DFT results

r2SCAN meta-GGA run on Au2NiSn (P4/mmm) finished: elastic constant C13 = 123.3 GPa, elastic constant C33 = 166.9 GPa, elastic constant C44 = 19.12 GPa, Poisson's ratio (Hill average) = 0.427, longitudinal speed of sound in a polycrystal = 3.451 km/s, transverse speed of sound in a polycrystal = 1.235 km/s
HSE06 hybrid DFT run on Pb4Cd2Se5Te (P-3m1) finished: elastic constant C13 = 39.83 GPa, elastic constant C33 = 81.32 GPa, elastic constant C44 = 30.24 GPa, Poisson's ratio (Hill average) = 0.300, longitudinal speed of sound in a polycrystal = 3.341 km/s, transverse speed of sound in a polycrystal = 1.787 km/s
r2SCAN meta-GGA run on MnPdP (P-62m) (remark: not the ground state) finished: elastic constant C13 = 81.31 GPa, elastic constant C33 = 177.0 GPa, elastic constant C44 = 28.80 GPa, largest spin moment on one atom = 4.067 μB, Poisson's ratio (Hill average) = 0.357, longitudinal speed of sound in a polycrystal = 4.875 km/s
r2SCAN meta-GGA run on BaGd2Se3 (P-3m1), in the unit cell of BaLa2Se3 finished: elastic constant C13 = 26.29 GPa, elastic constant C33 = 68.54 GPa, elastic constant C44 = 33.59 GPa, largest spin moment on one atom = 7.059 μB, Poisson's ratio (Hill average) = 0.232, longitudinal speed of sound in a polycrystal = 3.399 km/s
DFT (PBEsol) run on Fr2NaLiS2 (P-4m2) finished: elastic constant C13 = 17.67 GPa, elastic constant C33 = 27.44 GPa, elastic constant C44 = 12.65 GPa, Poisson's ratio (Hill average) = 0.274, longitudinal speed of sound in a polycrystal = 2.729 km/s, transverse speed of sound in a polycrystal = 1.521 km/s
r2SCAN meta-GGA run on Cs2NaP (P6_3/mmc) finished: elastic constant C13 = 8.50 GPa, elastic constant C33 = 7.24 GPa, elastic constant C44 = 9.52 GPa, Poisson's ratio (Hill average) = 0.231, longitudinal speed of sound in a polycrystal = 2.373 km/s, transverse speed of sound in a polycrystal = 1.404 km/s
DFT (PBEsol) run on YbPd2Pt (P4/mmm) finished: elastic constant C13 = 130.6 GPa, elastic constant C33 = 200.7 GPa, elastic constant C44 = 84.87 GPa, Poisson's ratio (Hill average) = 0.327, longitudinal speed of sound in a polycrystal = 3.915 km/s, transverse speed of sound in a polycrystal = 1.987 km/s
DFT-LDA run on Cu2MoSe4 (I-42m) finished: elastic constant C13 = 15.25 GPa, elastic constant C33 = 36.42 GPa, elastic constant C44 = 11.65 GPa, Poisson's ratio (Hill average) = 0.254
HSE06 hybrid DFT run on NiAs-type PtSb finished: elastic constant C13 = 117.2 GPa, elastic constant C33 = 217.7 GPa, elastic constant C44 = 22.82 GPa, Poisson's ratio (Hill average) = 0.401, longitudinal speed of sound in a polycrystal = 3.769 km/s, transverse speed of sound in a polycrystal = 1.531 km/s
DFT (PBEsol) run on CeRuSbO (P4/nmm) finished: elastic constant C13 = 78.50 GPa, elastic constant C33 = 98.92 GPa, elastic constant C44 = 59.13 GPa, largest spin moment on one atom = 0.585 μB, Poisson's ratio (Hill average) = 0.286, longitudinal speed of sound in a polycrystal = 4.371 km/s
HSE06 hybrid DFT run on Y2CoPt (P4/mmm), in the unit cell of Y2CoNi finished: elastic constant C13 = 60.75 GPa, elastic constant C33 = 167.7 GPa, elastic constant C44 = 48.04 GPa, largest spin moment on one atom = 1.652 μB, Poisson's ratio (Hill average) = 0.280, longitudinal speed of sound in a polycrystal = 4.337 km/s
DFT-LDA run on Sr2SI2 (R-3m) finished: elastic constant C13 = 15.91 GPa, elastic constant C33 = 37.26 GPa, elastic constant C44 = 12.44 GPa, Poisson's ratio (Hill average) = 0.270
r2SCAN meta-GGA run on MgCo2Pb (P4/mmm) finished: elastic constant C13 = 107.0 GPa, elastic constant C33 = 175.4 GPa, elastic constant C44 = 78.78 GPa, Poisson's ratio (Hill average) = 0.286, longitudinal speed of sound in a polycrystal = 4.660 km/s, transverse speed of sound in a polycrystal = 2.552 km/s
r2SCAN meta-GGA run on Fe6C3N2 (R-3m), in the unit cell of Al6C3N2 finished: elastic constant C13 = 68.99 GPa, elastic constant C33 = 162.6 GPa, elastic constant C44 = 47.53 GPa, largest spin moment on one atom = 3.412 μB, Poisson's ratio (Hill average) = 0.306, longitudinal speed of sound in a polycrystal = 5.550 km/s
r2SCAN meta-GGA run on LaFe2Ga (P63/mmc), on the lattice of LaFe2Si finished: elastic constant C13 = 51.00 GPa, elastic constant C33 = 130.0 GPa, elastic constant C44 = 19.59 GPa, largest spin moment on one atom = 2.388 μB, Poisson's ratio (Hill average) = 0.333, longitudinal speed of sound in a polycrystal = 4.581 km/s
r2SCAN meta-GGA run on MgCuP (P4/nmm) finished: elastic constant C13 = 74.72 GPa, elastic constant C33 = 171.1 GPa, elastic constant C44 = 65.90 GPa, Poisson's ratio (Hill average) = 0.287, longitudinal speed of sound in a polycrystal = 6.143 km/s, transverse speed of sound in a polycrystal = 3.357 km/s
DFT (PBEsol) run on ordered Mg0.5Cd0.5BeSe2 (P3m1) finished: elastic constant C13 = 38.47 GPa, elastic constant C33 = 139.7 GPa, elastic constant C44 = 9.60 GPa, Poisson's ratio (Hill average) = 0.359, longitudinal speed of sound in a polycrystal = 4.310 km/s, transverse speed of sound in a polycrystal = 2.022 km/s
DFT (PBEsol) run on EuAuP (I-4m2) finished: elastic constant C13 = 65.60 GPa, elastic constant C33 = 162.5 GPa, elastic constant C44 = 33.47 GPa, largest spin moment on one atom = 6.785 μB, Poisson's ratio (Hill average) = 0.316, longitudinal speed of sound in a polycrystal = 3.668 km/s
DFT (PBEsol) run on Sr3PbS4 (P4/mmm), in the unit cell of Sr3CaS4 finished: elastic constant C13 = 20.33 GPa, elastic constant C33 = 149.0 GPa, elastic constant C44 = 20.98 GPa, Poisson's ratio (Hill average) = 0.268, longitudinal speed of sound in a polycrystal = 4.723 km/s, transverse speed of sound in a polycrystal = 2.660 km/s
DFT (PBEsol) run on Fe3IrSi4 (R3) finished: elastic constant C13 = 156.0 GPa, elastic constant C33 = 418.9 GPa, elastic constant C44 = 107.2 GPa, largest spin moment on one atom = 0.408 μB, Poisson's ratio (Hill average) = 0.296, longitudinal speed of sound in a polycrystal = 6.681 km/s
DFT (PBEsol) run on Co3Ru4Cu5 (P3m1) finished: elastic constant C13 = 128.0 GPa, elastic constant C33 = 369.9 GPa, elastic constant C44 = 77.97 GPa, largest spin moment on one atom = 1.694 μB, Poisson's ratio (Hill average) = 0.307, longitudinal speed of sound in a polycrystal = 5.871 km/s
HSE06+D3(BJ) run on Ca6SO2I6 (P-31m) finished: elastic constant C13 = 11.90 GPa, elastic constant C33 = 47.29 GPa, elastic constant C44 = 10.41 GPa, Poisson's ratio (Hill average) = 0.289
r2SCAN meta-GGA run on YPdP (P-6m2) finished: elastic constant C13 = 70.54 GPa, elastic constant C33 = 157.4 GPa, elastic constant C44 = 49.32 GPa, Poisson's ratio (Hill average) = 0.325, longitudinal speed of sound in a polycrystal = 5.340 km/s, transverse speed of sound in a polycrystal = 2.717 km/s
DFT (PBEsol) run on Mg2LaSbO6 (R3) finished: elastic constant C13 = 66.00 GPa, elastic constant C33 = 180.7 GPa, elastic constant C44 = 59.24 GPa, Poisson's ratio (Hill average) = 0.280, longitudinal speed of sound in a polycrystal = 6.075 km/s, transverse speed of sound in a polycrystal = 3.356 km/s
r2SCAN meta-GGA run on RbBaAs (P-62m) finished: elastic constant C13 = 13.65 GPa, elastic constant C33 = 46.39 GPa, elastic constant C44 = 8.83 GPa, Poisson's ratio (Hill average) = 0.377, longitudinal speed of sound in a polycrystal = 2.766 km/s, transverse speed of sound in a polycrystal = 1.230 km/s
r2SCAN meta-GGA run on SrPbIn2Al2Te8 (P422) finished: elastic constant C13 = 13.39 GPa, elastic constant C33 = 65.60 GPa, elastic constant C44 = 14.01 GPa, Poisson's ratio (Hill average) = 0.265, longitudinal speed of sound in a polycrystal = 2.890 km/s, transverse speed of sound in a polycrystal = 1.633 km/s
DFT (PBEsol) run on SrMnSb (P4/nmm), at 4.5 GPa finished: elastic constant C13 = 58.86 GPa, elastic constant C33 = 92.12 GPa, elastic constant C44 = 20.72 GPa, largest spin moment on one atom = 3.486 μB, Poisson's ratio (Hill average) = 0.333, longitudinal speed of sound in a polycrystal = 4.064 km/s
SG4 run on Mg3Cd2ZnSe6 (P3m1) finished: elastic constant C13 = 37.68 GPa, elastic constant C33 = 79.53 GPa, elastic constant C44 = 12.90 GPa, Poisson's ratio (Hill average) = 0.368, longitudinal speed of sound in a polycrystal = 3.992 km/s, transverse speed of sound in a polycrystal = 1.822 km/s
r2SCAN meta-GGA run on D022 vanadium trialuminide (I4/mmm) finished: elastic constant C13 = 52.87 GPa, elastic constant C33 = 287.4 GPa, elastic constant C44 = 116.2 GPa, Poisson's ratio (Hill average) = 0.172, longitudinal speed of sound in a polycrystal = 8.615 km/s, transverse speed of sound in a polycrystal = 5.421 km/s
DFT (PBEsol) run on Sb6MoO12 (R-3) finished: elastic constant C13 = 14.93 GPa, elastic constant C33 = 114.3 GPa, elastic constant C44 = 20.02 GPa, Poisson's ratio (Hill average) = 0.281, longitudinal speed of sound in a polycrystal = 3.164 km/s, transverse speed of sound in a polycrystal = 1.746 km/s
DFT (PBEsol) run on Mn5Si2Al (I4/mmm) finished: elastic constant C13 = 182.1 GPa, elastic constant C33 = 301.0 GPa, elastic constant C44 = 151.7 GPa, largest spin moment on one atom = 1.626 μB, Poisson's ratio (Hill average) = 0.282, longitudinal speed of sound in a polycrystal = 7.103 km/s
r2SCAN meta-GGA run on Rb5AgAs2 (R-3m) finished: elastic constant C13 = 5.51 GPa, elastic constant C33 = 42.35 GPa, elastic constant C44 = 3.18 GPa, Poisson's ratio (Hill average) = 0.331, longitudinal speed of sound in a polycrystal = 2.598 km/s, transverse speed of sound in a polycrystal = 1.307 km/s